Simulation summary

Q: What does r²SCAN give for Zr$_{6}$RhIn (R$\bar{3}$)?
A: The real part of the relative permittivity at 633 nm is -6.5 and the imaginary part of the dielectric function at 633 nm is 25.

Q: What does r²SCAN give for Y$_{2}$IrCu$_{3}$Ge$_{4}$ (P$\bar{4}$m2)?
A: The real part of the relative permittivity at 633 nm is -3.8 and the imaginary part of the dielectric function at 633 nm is 16.

Q: What does r²SCAN give for CaPdAs (Pnma)?
A: The real part of the relative permittivity at 633 nm is 3.4 and the imaginary part of the dielectric function at 633 nm is 3.3.

Task: estimate the r²SCAN result for Ca3PdAl3Ge2 (P-62m).
Answer: real part of the relative permittivity at 633 nm 12 and imaginary part of the dielectric function at 633 nm 17

Q: What does r²SCAN give for Pd3Au3InAl2 (P-62m)?
A: The real part of the relative permittivity at 633 nm is -8.3 and the imaginary part of the dielectric function at 633 nm is 18.

Task: estimate the r²SCAN result for LaPdCuP$_{2}$ (I$\bar{4}$m2).
Answer: real part of the relative permittivity at 633 nm 6.1 and imaginary part of the dielectric function at 633 nm 15

Q: What does r²SCAN give for Ba$_{2}$NiAu$_{6}$Ge (R$\bar{3}$m)?
A: The real part of the relative permittivity at 633 nm is -1.3 and the imaginary part of the dielectric function at 633 nm is 14.

Q: What does r²SCAN give for HfTaNb$_{4}$ (C2/m)?
A: The real part of the relative permittivity at 633 nm is -5.8 and the imaginary part of the dielectric function at 633 nm is 13.

Task: estimate the r²SCAN result for Hf$_{2}$Au$_{6}$In (C2/m).
Answer: real part of the relative permittivity at 633 nm 0.43 and imaginary part of the dielectric function at 633 nm 23

Q: What does r²SCAN give for Fe$_{2}$MnGa (I4/mmm)?
A: The real part of the relative permittivity at 633 nm is 0.75 and the imaginary part of the dielectric function at 633 nm is 28.

Q: What does r²SCAN give for Y$_{2}$AgZn$_{3}$ (Fmmm)?
A: The real part of the relative permittivity at 633 nm is -9.4 and the imaginary part of the dielectric function at 633 nm is 10.

Task: estimate the r²SCAN result for Ca$_{3}$Mg$_{2}$Al$_{7}$ (R$\bar{3}$m).
Answer: real part of the relative permittivity at 633 nm -6.1 and imaginary part of the dielectric function at 633 nm 24

Task: estimate the r²SCAN result for SrZnGaAl2 (I4mm).
Answer: real part of the relative permittivity at 633 nm 12 and imaginary part of the dielectric function at 633 nm 28

Task: estimate the r²SCAN result for BaPtAuSn$_{2}$ (P4/nmm).
Answer: real part of the relative permittivity at 633 nm -9.4 and imaginary part of the dielectric function at 633 nm 15

Task: estimate the r²SCAN result for Sr3CaAu4 (Im-3m).
Answer: real part of the relative permittivity at 633 nm -4.6 and imaginary part of the dielectric function at 633 nm 4.6

Q: What does r²SCAN give for LiScPtAl (F$\bar{4}$3m)?
A: The real part of the relative permittivity at 633 nm is 16 and the imaginary part of the dielectric function at 633 nm is 1.8.

Task: estimate the r²SCAN result for CaIrCu (Imma).
Answer: real part of the relative permittivity at 633 nm -3.7 and imaginary part of the dielectric function at 633 nm 20

Q: What does r²SCAN give for PrScSi (I4/mmm)?
A: The real part of the relative permittivity at 633 nm is 2.9 and the imaginary part of the dielectric function at 633 nm is 18.

Task: estimate the r²SCAN result for Mg$_{5}$Sn$_{2}$Si$_{2}$ (Cmce).
Answer: real part of the relative permittivity at 633 nm -2.4 and imaginary part of the dielectric function at 633 nm 32

Task: estimate the r²SCAN result for Ca5Al9 (R-3m).
Answer: real part of the relative permittivity at 633 nm -0.61 and imaginary part of the dielectric function at 633 nm 23

Q: What does r²SCAN give for LaPd$_{4}$CuZn$_{2}$ (R$\bar{3}$m)?
A: The real part of the relative permittivity at 633 nm is -8.2 and the imaginary part of the dielectric function at 633 nm is 15.

Q: What does r²SCAN give for CaMg$_{2}$Cu$_{9}$ (R$\bar{3}$m)?
A: The real part of the relative permittivity at 633 nm is -13 and the imaginary part of the dielectric function at 633 nm is 8.5.

Q: What does r²SCAN+rVV10 give for Ca$_{4}$La$_{2}$Sb$_{3}$O$_{2}$ (I4/mmm)?
A: The real part of the relative permittivity at 633 nm is 10 and the imaginary part of the dielectric function at 633 nm is 2.5.

Q: What does r²SCAN give for Sr$_{4}$AgAu$_{3}$ (Pmm2)?
A: The real part of the relative permittivity at 633 nm is -5.4 and the imaginary part of the dielectric function at 633 nm is 7.7.

Q: What does r²SCAN give for Cu$_{2}$NiSn (P4/mmm)?
A: The real part of the relative permittivity at 633 nm is -5.6 and the imaginary part of the dielectric function at 633 nm is 14.

Q: What does r²SCAN give for Ca$_{2}$MgSn (P4/mmm)?
A: The real part of the relative permittivity at 633 nm is -1.1 and the imaginary part of the dielectric function at 633 nm is 18.

Q: What does r²SCAN give for Mg4RhAu (C2/m)?
A: The real part of the relative permittivity at 633 nm is -4.3 and the imaginary part of the dielectric function at 633 nm is 15.

Task: estimate the r²SCAN result for Y$_{6}$PSe$_{5}$ (C2/m).
Answer: real part of the relative permittivity at 633 nm -3.6 and imaginary part of the dielectric function at 633 nm 3.1

Task: estimate the r²SCAN result for Au$_{2}$Zn$_{3}$ (Fdd2).
Answer: real part of the relative permittivity at 633 nm -17 and imaginary part of the dielectric function at 633 nm 28

Q: What does r²SCAN give for CaYRh$_{2}$In$_{4}$ (Amm2)?
A: The real part of the relative permittivity at 633 nm is -1.3 and the imaginary part of the dielectric function at 633 nm is 14.

Task: estimate the r²SCAN result for YCoIr (Imma).
Answer: real part of the relative permittivity at 633 nm -0.82 and imaginary part of the dielectric function at 633 nm 25

Q: What does r²SCAN give for CoPd$_{6}$Zn (P4/mmm)?
A: The real part of the relative permittivity at 633 nm is -13 and the imaginary part of the dielectric function at 633 nm is 21.